Computed values

ZnAg2Ba2O2Se2 [I4/mmm, No. 139] | r2SCAN+D3(BJ) | minimum optical phonon frequency ω_min at the Γ point (imaginary modes negative) 52.60 1/cm
EuNiGa6 [P4/mmm] | r²SCAN | minimum optical phonon frequency ω_min at the Γ point (imaginary modes negative) 63.60 1/cm
Y3BiO6 [R-3] | PBEsol | minimum optical phonon frequency ω_min at the Γ point (imaginary modes negative) 52.69 1/cm | mean clamped-ion dielectric constant 4.738 | directionally averaged long-wavelength refractive index 2.177 | optical anisotropy Δn (ne − no) -0.025
C9H7As3 [P-1, No. 2], external pressure of 1 GPa | r2SCAN+D3(BJ) | minimum optical phonon frequency ω_min at the Γ point (imaginary modes negative) 30.36 1/cm
AgSrTeCl [P4/nmm, No. 129] | PBEsol+D3(BJ) | minimum optical phonon frequency ω_min at the Γ point (imaginary modes negative) 41.14 1/cm
WS2, atomically thin sheet, both in-plane lattice constants changed by +1% | LDA | minimum optical phonon frequency ω_min at the Γ point (imaginary modes negative) 297.4 1/cm
AlGa4InN6 [P3, No. 143] | PBEsol | minimum optical phonon frequency ω_min at the Γ point (imaginary modes negative) 127.2 1/cm | strong-absorption onset (α = 10 μm⁻¹) 3.380 eV | spectral reflectance at 589 nm 20.43 % | refractive index n (λ = 589 nm) 2.611 | optical extinction coefficient at a wavelength of 589 nm 0.296 | refractive index n (λ = 193 nm) 2.577
InSr8N4 [R-3m, No. 166] | PET-OMAD-S (machine-learned potential) | minimum optical phonon frequency ω_min at the Γ point (imaginary modes negative) 39.07 1/cm